DFT results

Co at the Σ9 (221)[1-10] symmetric tilt grain boundary in fcc Ir, substituting for Ir 0.6 Å from the boundary plane, one solute atom per 0.89 nm²
functional: r²SCAN
remark: this method missed its lab check
impurity segregation energy with respect to the substitutional position in bulk Ir (negative = attractive): 0.17 eV